[HSE] In–O glass (40 at.% In and 60 at.% O), Pd dopant on an In site (Pd_In), site-averaged (remark: this method failed its lab check; a learned potential made the glass; only 2 of 6 sites gave a value): effective correlation energy U_eff at q = -2 = 0.44 eV
[HSE] Ti–O glass (33.3 at.% Ti and 66.7 at.% O), interstitial Br atom (Br_i), site-averaged (remark: this method failed its lab check; a learned potential made the glass): E(+/0) - E_VBM = 3.20 eV, E_CBM - E(+/0) = 1.04 eV, E(0/-) - E_VBM = 1.89 eV, E_CBM - E(0/-) = 2.35 eV, E(+/-) - E_VBM = 2.55 eV, E_CBM - E(+/-) = 1.70 eV
[r2SCAN+rVV10] amorphous Ga95In5 oxide (remark: a learned potential made the glass; this method failed its lab check; its conductivities tend to be low): thermal conductivity at 600 K from Allen-Feldman theory = 1.02 W m-1 K-1
[HSE] Zr–Al–O glass (18.2 at.% Zr, 18.2 at.% Al and 63.6 at.% O), Ti dopant on a Zr site (Ti_Zr), site-averaged (remark: this method failed its lab check; a learned potential made the glass; only 3 of 6 sites gave a value): effective correlation energy U_eff at q = -1 = 1.63 eV
[r2SCAN+rVV10] amorphous Ga40Sn40In20 oxide (remark: a learned potential made the glass): electronic dielectric constant ε_el = 4.13, static dielectric constant κ = 13.7
[r2SCAN+rVV10] Hf0.57Si0.35Mg0.08O1.92 glass (remark: a learned potential made the glass): harmonic c_V at 500 K = 0.431 J/g·K, harmonic c_V at 600 K = 0.451 J/g·K
[a learned potential] amorphous Si60Ta25La15 oxide: mass per unit volume = 4.099 g/cm3, atomic density = 65.085 atoms/nm³, mean coordination of the cations = 4.777
[r²SCAN] Fe–Hf–W glass (70 at.% Fe, 20 at.% Hf and 10 at.% W) (remark: a learned potential made the glass): density (d) = 10.966 g/cm3, mean coordination number = 12.625, average bond length d_avg = 2.725 Å, formation energy relative to the pure elements = 0.103 eV/atom